interstitial H near the interface of SiO2 on the polar faces of 4H-SiC (4.1 Å into the amorphous SiO2 from interface 2, the C face, (000-1), of 4H-SiC against SiO2, bonded to 1 O at charge +1, bonded to 1 Si at charge -1) was studied in r²SCAN (remark: one site in one model; the same calculation in HSE06 missed its lab check), where its ε(+1/-1) − E_VBM, 4H-SiC equals 2.47 eV.